Relaxed structures from a DFT study of these cases:
- a Si dangling bond (backed by three C) with added NH2 near the interface of SiO2 on the polar faces of 4H-SiC (model 3)
- a Si dangling bond (backed by three C) near the interface of SiO2 on the polar faces of 4H-SiC (model 3)

They can include metastable forms and reference structures, such as a clean host or a free molecule. Learned potentials proposed many of the starting structures, and made any amorphous part.

A periodic cell (C91H9NO62Si119), relaxed in r2SCAN:
282
Lattice="11.0972 0 0 -0.4268 11.089 0 -0.2774 0.1456 26.3739" pbc="T T T"
C 4.123 4.495 0.599
C 3.273 7.484 0.583
C 0.038 0.051 0.743
C 8.032 0.787 0.666
C 5.029 1.524 0.693
C 1.959 2.182 0.746
C 10.129 3.01 0.723
C 7.135 3.763 0.671
C 1.154 5.219 0.738
C 5.509 9.643 0.67
C 9.297 5.965 0.787
C 6.312 6.707 0.753
C 0.332 8.171 0.786
C 8.509 8.982 0.815
C 2.415 10.408 0.836
Si 3.715 2.75 1.229
Si 9.772 1.261 1.269
Si 6.737 2.026 1.303
Si 0.725 3.496 1.33
Si 8.849 4.241 1.316
Si 5.85 4.98 1.298
Si 2.865 5.738 1.259
Si 8.029 7.202 1.338
Si 5.012 7.939 1.295
Si 4.189 10.883 1.276
Si -0.105 6.454 1.362
Si 2.028 8.656 1.369
Si 10.229 9.444 1.401
Si 7.173 10.182 1.364
Si 1.625 0.542 1.615
C 9.729 1.273 3.195
C 6.727 2.019 3.194
C 3.722 2.758 3.159
C 0.746 3.496 3.224
C 8.854 4.234 3.211
C 5.859 4.978 3.189
C 2.884 5.727 3.172
C -0.098 6.457 3.247
C 8.016 7.214 3.224
C 5.009 7.938 3.193
C 7.165 10.16 3.236
C 4.169 10.885 3.193
C 2.039 8.663 3.257
C 10.176 9.423 3.279
C 1.614 0.54 3.405
Si 6.301 0.295 3.845
Si 8.439 2.506 3.833
Si 5.436 3.253 3.815
Si 2.458 3.998 3.823
Si 7.576 5.472 3.833
Si 4.583 6.212 3.827
Si 6.723 8.429 3.845
Si 3.344 1.045 3.881
Si 0.311 1.79 3.902
Si 10.565 4.733 3.857
Si 1.61 6.941 3.868
Si 9.726 7.693 3.875
Si 3.743 9.166 3.857
Si 0.767 9.883 3.942
Si 8.879 10.65 3.869
C 6.301 0.291 5.739
C 8.437 2.508 5.733
C 5.443 3.252 5.716
C 2.462 3.997 5.729
C 7.578 5.472 5.731
C 4.587 6.213 5.726
C 6.721 8.424 5.74
C 3.33 1.042 5.769
C 0.321 1.784 5.783
C 10.572 4.736 5.752
C 1.611 6.947 5.762
C 9.72 7.691 5.768
C 3.74 9.169 5.754
C 0.761 9.897 5.816
C 8.869 10.644 5.762
Si 6.724 2.019 6.349
Si 5.866 4.98 6.348
Si 1.611 0.549 6.404
Si 9.713 1.281 6.383
Si 3.742 2.77 6.368
Si 0.758 3.511 6.385
Si 8.864 4.24 6.357
Si 2.888 5.717 6.375
Si -0.095 6.461 6.389
Si 8.008 7.197 6.368
Si 5.014 7.932 6.371
Si 2.041 8.665 6.41
Si 10.143 9.411 6.412
Si 7.157 10.145 6.37
Si 4.172 10.89 6.383
C 6.721 2.015 8.233
C 8.871 4.244 8.239
C 5.863 4.981 8.236
C 1.606 0.55 8.299
C 9.716 1.276 8.26
C 3.734 2.768 8.251
C 0.762 3.51 8.275
C 2.883 5.72 8.268
C -0.09 6.471 8.28
C 8.014 7.199 8.253
C 5.01 7.929 8.261
C 2.035 8.67 8.3
C 10.145 9.415 8.304
C 7.157 10.136 8.259
C 4.163 10.887 8.266
Si 7.156 3.75 8.839
Si 10.989 0.053 8.933
Si 8.008 0.778 8.865
Si 5.004 1.532 8.874
Si 2.041 2.279 8.921
Si 10.147 3 8.878
Si 4.153 4.485 8.891
Si 1.18 5.236 8.918
Si 9.299 5.976 8.885
Si 6.308 6.708 8.872
Si 3.307 7.434 8.926
Si 8.443 8.911 8.924
Si 5.445 9.653 8.888
Si 2.458 10.397 8.92
Si 0.329 8.191 8.95
C 8.001 0.766 10.738
C 7.16 3.752 10.703
C 10.982 0.062 10.845
C 4.993 1.531 10.759
C 2.043 2.285 10.831
C 10.147 2.99 10.758
C 4.144 4.486 10.785
C 1.173 5.24 10.82
C 9.316 5.98 10.771
C 6.316 6.712 10.752
C 3.297 7.429 10.838
C 8.454 8.902 10.839
C 5.441 9.646 10.774
C 2.453 10.401 10.816
C 0.335 8.206 10.872
Si 6.72 2.019 11.289
Si 8.879 4.244 11.317
Si 5.872 4.983 11.314
Si 1.605 0.556 11.444
Si 9.665 1.291 11.43
Si 0.738 3.513 11.419
Si 8.023 7.155 11.445
Si 5.021 7.915 11.399
Si 7.153 10.135 11.393
Si 4.17 10.888 11.396
Si 3.759 2.777 11.473
Si 2.87 5.698 11.483
Si -0.09 6.477 11.478
Si 2.047 8.692 11.501
Si 10.148 9.435 11.521
C 6.715 2 13.1
C 8.905 4.256 13.139
C 5.854 4.989 13.132
C 1.607 0.589 13.327
C 0.707 3.519 13.3
C 5.026 7.883 13.274
C 7.138 10.112 13.27
C 4.188 10.884 13.28
C 9.611 1.303 13.356
C 2.863 5.676 13.441
C -0.073 6.494 13.403
C 8.033 7.113 13.373
C 2.078 8.72 13.441
C 3.791 2.783 13.456
C 10.155 9.466 13.483
Si 6.32 0.336 13.777
Si 0.239 1.795 13.847
Si 3.36 1.026 13.923
Si 8.283 2.656 13.866
Si 5.646 3.303 13.898
Si 10.512 4.763 13.896
Si 7.535 5.268 13.885
Si 4.629 6.141 13.875
Si 6.74 8.352 13.853
Si 3.851 9.163 13.972
Si 8.776 10.667 13.999
Si 2.386 3.915 14.052
Si 1.647 6.992 14.054
Si 9.714 7.703 14.051
Si 0.807 9.993 14.074
C 7.164 3.73 15.117
O 6.439 0.561 15.395
O 3.423 0.846 15.547
O 0.094 1.851 15.461
O 10.214 4.814 15.53
O 4.851 5.942 15.489
O 6.688 8.255 15.48
O 4.217 9.155 15.608
O 8.456 10.692 15.642
O 2.044 3.631 15.688
O 1.828 7.163 15.688
O 1.011 10.244 15.724
N 9.737 7.78 15.768
H 7.17 3.723 16.202
H 9.697 8.708 16.167
H 9.11 7.182 16.286
Si 1.01 2.635 16.531
Si 5.537 8.755 16.504
Si 7.101 11.114 16.459
Si 2.404 0.164 16.601
Si 10.533 4.871 17.113
Si 4.723 6.047 17.088
Si 1.882 6.734 17.244
O 6.299 9.957 17.287
O 1.706 1.438 17.35
O 7.905 1.211 17.469
O -0.014 3.402 17.523
O 0.634 5.817 17.537
O 3.2 5.86 17.534
O 5.213 7.54 17.52
O 5.547 4.87 17.805
O 2.739 10.526 17.813
O 9.337 5.501 18.021
O 1.833 7.849 18.416
Si 7.611 1.667 18.97
O 7.057 3.182 19.032
Si 5.741 4.104 19.214
O 10.517 7.645 19.43
Si 2.596 10.527 19.427
Si 9.64 6.264 19.452
O 4.481 3.17 19.623
O 6.538 0.678 19.694
Si 0.923 8.215 19.717
O 9.009 1.596 19.786
O 1.169 9.827 19.835
O 3.847 9.61 19.921
O 8.186 6.668 20.011
O 3.082 0.934 20.063
O 5.985 5.217 20.358
O 10.43 5.162 20.356
O 5.897 7.873 20.514
Si 3.861 2.179 20.759
Si 6.782 6.552 20.796
Si 4.789 8.93 21.046
O 1.369 7.619 21.168
Si 6.288 0.598 21.308
Si 9.064 1.683 21.394
O 5.04 1.547 21.678
O 2.931 3.047 21.749
O 9.421 3.182 21.835
Si 10.366 4.487 21.823
O 5.588 10.158 21.762
O 10.139 0.652 22.006
O 7.616 1.228 21.989
O 3.827 8.12 22.05
O 2.801 5.693 22.093
Si 2.477 7.27 22.298
O 0.703 4.131 22.447
O 7.121 6.391 22.375
Si 2.305 4.247 22.624
O 9.656 5.563 22.776
O 8.741 9.632 23.255
Si 8.268 5.996 23.433
Si 9.506 11.051 23.446
O 2.019 7.595 23.857
O -0.122 11.01 24.115
O 2.716 4.181 24.206
O 8.676 7.276 24.314
Si 8.061 8.737 24.422
O 9.036 0.83 24.464
O 7.783 4.903 24.492
O 6.455 8.612 24.52
O 5.288 4.138 24.603
O 7.143 2.426 24.66
O 3.963 9.111 24.682
O 5.966 11.099 24.66
O 4.08 6.405 24.754
Si 3.17 7.731 25.048
Si 3.923 4.822 25.105
Si 7.597 0.989 25.187
Si 6.765 3.876 25.192
Si 5.389 9.671 25.189
Si 0.825 0.388 25.562
O 1.365 1.963 25.699
O 8.542 9.438 25.789
O 1.749 10.543 25.785
H 4.759 1.652 25.967
H 9.885 3.18 25.998
H 0.822 5.359 26.013
H 6.053 6.852 26.032
H 9.055 6.125 26.073
H 0.054 8.329 26.062

A periodic cell (C91H9NO62Si119), relaxed in r2SCAN:
282
Lattice="11.0972 0 0 -0.4268 11.089 0 -0.2774 0.1456 26.3739" pbc="T T T"
C 4.122 4.499 0.594
C 3.272 7.488 0.577
C 0.036 0.056 0.736
C 8.03 0.791 0.66
C 5.028 1.529 0.687
C 1.957 2.187 0.74
C 10.128 3.015 0.716
C 7.133 3.767 0.667
C 1.153 5.224 0.732
C 6.311 6.712 0.747
C 5.507 9.648 0.663
C 9.296 5.97 0.781
C 0.331 8.176 0.779
C 8.508 8.987 0.808
C 2.414 10.413 0.829
Si 3.714 2.755 1.223
Si 9.77 1.266 1.262
Si 6.736 2.03 1.298
Si 0.724 3.501 1.323
Si 8.847 4.245 1.31
Si 5.848 4.985 1.293
Si 2.864 5.742 1.253
Si 8.028 7.207 1.331
Si 5.01 7.944 1.288
Si 4.188 10.887 1.27
Si -0.106 6.459 1.356
Si 2.027 8.66 1.362
Si 10.228 9.449 1.394
Si 7.172 10.187 1.357
Si 1.623 0.547 1.608
C 9.728 1.278 3.188
C 6.726 2.024 3.188
C 3.721 2.763 3.153
C 0.746 3.501 3.217
C 8.854 4.239 3.204
C 5.858 4.983 3.183
C 2.883 5.733 3.167
C -0.098 6.462 3.24
C 8.015 7.219 3.218
C 5.008 7.943 3.186
C 2.038 8.668 3.25
C 7.164 10.165 3.229
C 4.168 10.89 3.187
C 10.176 9.428 3.272
C 1.613 0.545 3.398
Si 6.3 0.3 3.838
Si 8.438 2.511 3.826
Si 5.436 3.258 3.809
Si 2.457 4.003 3.817
Si 10.564 4.738 3.85
Si 7.575 5.477 3.827
Si 4.582 6.218 3.821
Si 6.722 8.434 3.838
Si 3.343 1.05 3.874
Si 0.31 1.795 3.895
Si 1.609 6.946 3.861
Si 9.725 7.698 3.869
Si 3.742 9.171 3.85
Si 0.766 9.888 3.935
Si 8.878 10.655 3.862
C 6.301 0.296 5.732
C 8.437 2.514 5.726
C 5.442 3.258 5.71
C 2.462 4.002 5.723
C 10.572 4.741 5.745
C 7.578 5.477 5.724
C 4.586 6.218 5.72
C 6.721 8.429 5.733
C 3.74 9.175 5.747
C 3.33 1.047 5.762
C 0.32 1.79 5.776
C 1.611 6.952 5.755
C 9.719 7.696 5.761
C 0.761 9.902 5.809
C 8.869 10.649 5.755
Si 6.724 2.024 6.343
Si 5.866 4.986 6.342
Si 1.611 0.555 6.397
Si 9.713 1.286 6.376
Si 3.742 2.776 6.361
Si 0.758 3.516 6.378
Si 8.864 4.245 6.35
Si 2.887 5.722 6.368
Si -0.096 6.466 6.382
Si 8.008 7.202 6.362
Si 5.014 7.937 6.364
Si 2.041 8.671 6.403
Si 10.143 9.416 6.405
Si 7.156 10.15 6.363
Si 4.172 10.896 6.376
C 6.721 2.02 8.226
C 3.734 2.774 8.244
C 8.872 4.25 8.233
C 5.863 4.987 8.23
C 8.014 7.204 8.247
C 1.606 0.556 8.29
C 9.716 1.282 8.252
C 0.762 3.516 8.268
C 2.883 5.725 8.261
C -0.09 6.476 8.274
C 5.011 7.934 8.255
C 2.036 8.675 8.293
C 10.145 9.421 8.297
C 7.157 10.142 8.252
C 4.163 10.893 8.258
Si 7.156 3.755 8.832
Si 10.989 0.06 8.925
Si 8.009 0.784 8.858
Si 5.004 1.538 8.867
Si 2.041 2.284 8.913
Si 10.147 3.005 8.871
Si 4.153 4.491 8.884
Si 1.18 5.241 8.911
Si 9.3 5.981 8.88
Si 6.309 6.714 8.867
Si 3.307 7.439 8.918
Si 0.33 8.197 8.942
Si 8.443 8.917 8.917
Si 5.445 9.658 8.88
Si 2.458 10.403 8.912
C 8.002 0.772 10.732
C 7.16 3.757 10.696
C 6.318 6.718 10.748
C -0.115 0.069 10.835
C 4.994 1.537 10.752
C 2.045 2.291 10.822
C 10.147 2.996 10.751
C 4.145 4.492 10.78
C 1.173 5.246 10.814
C 9.317 5.987 10.767
C 3.298 7.435 10.83
C 8.454 8.908 10.832
C 5.442 9.652 10.766
C 2.454 10.408 10.807
C 0.335 8.211 10.864
Si 6.721 2.024 11.282
Si 8.878 4.249 11.31
Si 5.874 4.988 11.309
Si 1.605 0.562 11.435
Si 9.666 1.296 11.424
Si 0.739 3.518 11.411
Si 8.024 7.163 11.442
Si 5.022 7.921 11.391
Si 7.153 10.141 11.387
Si 4.17 10.894 11.387
Si 3.76 2.782 11.466
Si 2.87 5.704 11.476
Si -0.089 6.483 11.473
Si 2.048 8.699 11.49
Si 10.15 9.442 11.512
C 6.715 2.004 13.093
C 8.903 4.261 13.13
C 5.856 4.994 13.126
C 1.607 0.595 13.318
C 0.709 3.522 13.289
C 5.024 7.888 13.266
C 7.137 10.117 13.265
C 4.188 10.889 13.271
C 9.612 1.306 13.351
C 3.792 2.787 13.449
C 2.864 5.682 13.439
C -0.071 6.499 13.401
C 8.029 7.12 13.375
C 2.078 8.727 13.427
C 10.156 9.467 13.468
Si 6.319 0.341 13.77
Si 0.239 1.801 13.843
Si 6.735 8.36 13.845
Si 3.359 1.03 13.915
Si 8.284 2.661 13.86
Si 5.647 3.307 13.893
Si 10.512 4.759 13.891
Si 7.538 5.272 13.885
Si 4.631 6.145 13.867
Si 2.386 3.918 14.045
Si 1.648 7 14.04
Si 9.708 7.7 14.044
Si 3.849 9.169 13.96
Si 8.778 10.668 13.997
Si 0.804 10.001 14.058
C 7.163 3.733 15.111
O 6.43 0.562 15.389
O 3.417 0.84 15.538
O 0.099 1.856 15.457
O 10.22 4.74 15.516
O 4.856 5.948 15.48
O 6.683 8.256 15.476
O 4.211 9.157 15.597
O 8.448 10.696 15.635
O 2.051 3.634 15.679
O 1.784 7.201 15.68
O 1.002 10.239 15.714
N 9.643 7.674 15.765
H 7.173 3.727 16.197
H 8.715 7.76 16.157
H 10.261 8.306 16.257
Si 1.011 2.646 16.529
Si 5.525 8.758 16.499
Si 7.096 11.118 16.451
Si 2.395 0.165 16.593
Si 10.509 4.873 17.098
Si 4.71 6.049 17.077
Si 1.865 6.739 17.23
O 1.706 1.441 17.342
O 6.292 9.958 17.28
O 7.896 1.213 17.464
O 0.008 3.422 17.53
O 0.593 5.853 17.502
O 3.179 5.856 17.496
O 5.194 7.543 17.513
O 5.525 4.873 17.806
O 2.725 10.521 17.805
O 9.321 5.457 18.04
O 1.829 7.844 18.412
Si 7.6 1.668 18.964
O 7.04 3.181 19.025
Si 5.726 4.104 19.212
Si 9.633 6.249 19.446
O 10.51 7.636 19.413
Si 2.586 10.523 19.42
O 4.467 3.172 19.623
O 6.53 0.676 19.688
Si 0.913 8.208 19.713
O 8.998 1.601 19.781
O 1.159 9.821 19.827
O 3.837 9.606 19.913
O 8.183 6.664 20.012
O 3.074 0.929 20.058
O 5.977 5.216 20.357
O 10.437 5.169 20.366
O 5.893 7.872 20.506
Si 3.849 2.175 20.756
Si 6.778 6.551 20.792
Si 4.782 8.927 21.038
O 1.36 7.616 21.164
Si 6.28 0.596 21.302
Si 9.054 1.687 21.388
O 5.031 1.545 21.672
O 2.92 3.041 21.749
O 9.407 3.186 21.831
Si 10.36 4.486 21.827
O 5.578 10.155 21.755
O 10.133 0.659 21.999
O 7.608 1.225 21.984
O 3.82 8.113 22.04
O 2.787 5.688 22.089
Si 2.469 7.267 22.293
O 7.115 6.393 22.372
O 0.693 4.121 22.456
Si 2.296 4.242 22.625
O 9.652 5.562 22.782
O 8.74 9.638 23.248
Si 8.263 6 23.431
Si 9.504 11.057 23.439
O 2.015 7.596 23.852
O -0.123 11.017 24.107
O 2.712 4.181 24.206
O 8.673 7.282 24.308
Si 8.06 8.744 24.415
O 9.034 0.835 24.458
O 7.775 4.913 24.494
O 6.453 8.618 24.513
O 5.284 4.137 24.598
O 7.144 2.432 24.654
O 4.077 6.407 24.747
O 3.962 9.113 24.674
O 5.963 11.105 24.654
Si 3.168 7.734 25.041
Si 3.92 4.824 25.101
Si 7.595 0.994 25.181
Si 6.761 3.88 25.189
Si 5.386 9.676 25.182
Si 0.824 0.393 25.555
O 1.364 1.968 25.693
O 8.541 9.445 25.783
O 1.747 10.548 25.778
H 4.758 1.657 25.961
H 9.883 3.185 25.991
H 0.821 5.364 26.006
H 6.052 6.856 26.026
H 9.055 6.13 26.066
H 0.053 8.333 26.055

A periodic cell (C91H9NO62Si119), relaxed in HSE06:
282
Lattice="11.0972 0 0 -0.4268 11.089 0 -0.2774 0.1456 26.3739" pbc="T T T"
C 4.114 4.494 0.611
C 3.27 7.485 0.592
C 8.028 0.789 0.68
C 5.024 1.526 0.709
C 10.124 3.014 0.739
C 7.129 3.766 0.684
C 5.504 9.646 0.686
C 0.034 0.055 0.757
C 1.952 2.183 0.755
C 1.148 5.221 0.753
C 9.291 5.969 0.799
C 6.307 6.71 0.769
C 0.329 8.174 0.8
C 8.508 8.981 0.821
C 2.407 10.413 0.839
Si 3.708 2.751 1.245
Si 9.768 1.265 1.285
Si 6.732 2.028 1.317
Si 0.722 3.498 1.347
Si 8.843 4.244 1.329
Si 5.841 4.982 1.309
Si 2.86 5.741 1.271
Si 5.006 7.941 1.308
Si 4.182 10.885 1.29
Si -0.11 6.457 1.376
Si 8.024 7.206 1.355
Si 2.025 8.659 1.379
Si 10.225 9.447 1.415
Si 7.172 10.183 1.374
Si 1.621 0.545 1.629
C 9.726 1.276 3.206
C 6.723 2.022 3.204
C 3.717 2.761 3.17
C 0.743 3.499 3.236
C 8.85 4.237 3.221
C 5.854 4.98 3.198
C 2.88 5.731 3.181
C 8.012 7.216 3.237
C 5.004 7.941 3.203
C 7.162 10.162 3.244
C 4.164 10.888 3.202
C -0.102 6.46 3.257
C 2.036 8.666 3.264
C 10.173 9.426 3.29
C 1.61 0.543 3.418
Si 6.297 0.298 3.85
Si 8.435 2.509 3.84
Si 5.432 3.256 3.822
Si 2.454 4.002 3.831
Si 7.571 5.475 3.84
Si 4.579 6.215 3.834
Si 3.341 1.048 3.889
Si 0.307 1.793 3.911
Si 10.561 4.736 3.864
Si 1.607 6.944 3.874
Si 9.722 7.696 3.883
Si 6.718 8.432 3.852
Si 3.739 9.169 3.864
Si 0.764 9.885 3.949
Si 8.876 10.652 3.877
C 6.298 0.293 5.741
C 8.434 2.512 5.736
C 5.439 3.256 5.719
C 2.459 4.001 5.733
C 7.574 5.475 5.734
C 4.583 6.216 5.729
C 6.718 8.427 5.743
C 3.327 1.045 5.773
C 0.318 1.788 5.788
C 10.569 4.74 5.755
C 1.609 6.951 5.764
C 9.717 7.695 5.771
C 3.736 9.173 5.757
C 0.758 9.9 5.82
C 8.866 10.647 5.766
Si 6.721 2.022 6.349
Si 5.862 4.984 6.348
Si 1.609 0.553 6.405
Si 9.71 1.284 6.383
Si 3.739 2.774 6.368
Si 0.755 3.515 6.385
Si 8.861 4.243 6.356
Si 2.885 5.721 6.375
Si -0.098 6.465 6.389
Si 8.005 7.2 6.367
Si 5.011 7.936 6.371
Si 2.038 8.669 6.411
Si 10.141 9.415 6.413
Si 7.154 10.148 6.37
Si 4.169 10.893 6.383
C 6.718 2.018 8.229
C 3.731 2.773 8.248
C 8.87 4.248 8.236
C 5.86 4.985 8.233
C 8.012 7.203 8.249
C 1.604 0.554 8.297
C 9.714 1.28 8.256
C 0.76 3.514 8.273
C 2.88 5.724 8.264
C -0.092 6.476 8.277
C 5.007 7.933 8.258
C 2.033 8.674 8.298
C 10.143 9.419 8.302
C 7.155 10.139 8.256
C 4.16 10.891 8.263
Si 7.154 3.753 8.83
Si 10.987 0.058 8.928
Si 8.006 0.781 8.858
Si 5.001 1.536 8.868
Si 2.039 2.283 8.917
Si 10.145 3.003 8.871
Si 4.15 4.489 8.885
Si 1.178 5.24 8.912
Si 9.298 5.98 8.878
Si 6.306 6.712 8.865
Si 3.304 7.438 8.922
Si 0.327 8.195 8.946
Si 8.441 8.915 8.919
Si 5.443 9.656 8.882
Si 2.455 10.401 8.915
C 8 0.769 10.727
C 4.99 1.536 10.749
C 10.146 2.994 10.747
C 7.159 3.756 10.691
C 6.315 6.717 10.74
C 10.98 0.067 10.836
C 2.042 2.291 10.822
C 4.141 4.49 10.775
C 1.171 5.245 10.81
C 9.316 5.985 10.76
C 3.295 7.433 10.829
C 8.453 8.905 10.83
C 5.439 9.65 10.764
C 2.452 10.406 10.808
C 0.334 8.211 10.863
Si 6.719 2.023 11.271
Si 8.878 4.249 11.3
Si 5.87 4.987 11.296
Si 1.604 0.561 11.432
Si 9.663 1.295 11.418
Si 0.736 3.519 11.405
Si 8.022 7.158 11.432
Si 5.02 7.919 11.384
Si 7.152 10.139 11.379
Si 4.168 10.892 11.384
Si 3.758 2.781 11.463
Si 2.868 5.703 11.473
Si -0.092 6.482 11.466
Si 2.046 8.697 11.491
Si 10.147 9.44 11.51
C 6.713 2.002 13.078
C 8.907 4.261 13.12
C 5.852 4.994 13.109
C 1.606 0.597 13.312
C 9.606 1.311 13.341
C 0.705 3.526 13.284
C 5.025 7.886 13.256
C 7.137 10.115 13.253
C 4.189 10.888 13.266
C 3.794 2.788 13.441
C 2.86 5.68 13.427
C -0.073 6.501 13.388
C 8.032 7.111 13.355
C 2.079 8.726 13.427
C 10.155 9.472 13.465
Si 6.322 0.34 13.758
Si 0.237 1.802 13.828
Si 8.279 2.663 13.841
Si 6.74 8.353 13.829
Si 3.359 1.03 13.908
Si 5.647 3.308 13.872
Si 10.511 4.77 13.882
Si 7.534 5.27 13.859
Si 4.628 6.143 13.856
Si 2.385 3.918 14.032
Si 1.646 7 14.04
Si 9.711 7.708 14.031
Si 3.854 9.166 13.955
Si 8.774 10.672 13.979
Si 0.807 10.001 14.056
C 7.161 3.736 15.084
O 6.45 0.568 15.373
O 0.09 1.862 15.439
O 3.42 0.848 15.53
O 10.214 4.826 15.515
O 4.853 5.938 15.467
O 6.693 8.253 15.452
O 4.226 9.153 15.585
O 8.458 10.695 15.619
O 2.042 3.634 15.662
O 1.82 7.174 15.673
N 9.726 7.793 15.743
O 1.009 10.256 15.703
H 9.698 8.721 16.138
H 7.164 3.729 16.169
H 9.102 7.198 16.265
Si 7.106 11.113 16.436
Si 1.007 2.645 16.505
Si 5.546 8.75 16.475
Si 2.397 0.174 16.583
Si 10.537 4.883 17.096
Si 4.725 6.048 17.063
Si 1.881 6.748 17.229
O 1.701 1.45 17.324
O 6.305 9.953 17.256
O 7.91 1.2 17.455
O -0.011 3.414 17.498
O 0.64 5.824 17.519
O 3.203 5.881 17.51
O 5.228 7.535 17.49
O 5.534 4.864 17.784
O 2.72 10.541 17.803
O 9.351 5.513 18.014
O 1.828 7.852 18.41
Si 7.612 1.661 18.952
O 7.052 3.174 19.001
Si 5.743 4.102 19.191
Si 9.639 6.277 19.444
O 10.523 7.651 19.43
Si 2.59 10.538 19.416
O 4.485 3.176 19.617
O 6.538 0.68 19.676
Si 0.927 8.221 19.714
O 9.006 1.585 19.772
O 1.171 9.831 19.829
O 3.841 9.623 19.91
O 8.183 6.696 19.984
O 3.076 0.945 20.052
O 6.004 5.219 20.325
O 10.408 5.18 20.366
O 5.885 7.87 20.506
Si 3.859 2.186 20.748
Si 6.786 6.558 20.773
Si 4.785 8.938 21.029
O 1.376 7.63 21.165
Si 6.287 0.603 21.286
Si 9.065 1.671 21.378
O 5.036 1.545 21.658
O 2.94 3.061 21.741
O 5.592 10.162 21.736
O 9.446 3.163 21.809
Si 10.365 4.481 21.82
O 10.122 0.635 22.008
O 7.61 1.238 21.967
O 3.824 8.138 22.04
O 2.804 5.706 22.094
O 7.132 6.381 22.346
Si 2.482 7.283 22.296
O 0.711 4.143 22.426
Si 2.31 4.258 22.616
O 9.643 5.521 22.8
O 8.762 9.624 23.279
Si 8.255 5.986 23.427
Si 9.503 11.053 23.457
O 2.033 7.601 23.857
O -0.127 11.043 24.128
O 2.711 4.188 24.199
O 8.666 7.268 24.299
Si 8.07 8.732 24.436
O 9.018 0.818 24.471
O 7.74 4.919 24.495
O 6.464 8.628 24.538
O 5.269 4.114 24.625
O 7.149 2.432 24.676
O 3.973 9.103 24.697
O 5.954 11.107 24.685
O 4.077 6.397 24.77
Si 3.911 4.815 25.115
Si 3.175 7.727 25.056
Si 7.588 0.992 25.202
Si 6.751 3.875 25.206
Si 5.391 9.674 25.207
Si 0.82 0.4 25.579
O 1.361 1.97 25.729
O 8.553 9.408 25.812
O 1.741 10.559 25.806
H 4.753 1.654 25.985
H 9.882 3.182 26.016
H 0.816 5.359 26.029
H 6.048 6.858 26.049
H 9.044 6.133 26.084
H 0.05 8.331 26.077
